Calculations on ZnPbSbF [P4/nmm, tetragonal] with r2SCAN yield a N(E) within ~0.4 eV of E_F of 0.140 states/eV per atom.
Calculations on NiCrBaAs2 [I-4m2, tetragonal] with PBEsol yield an average volume per atom of 20 Å³ per atom.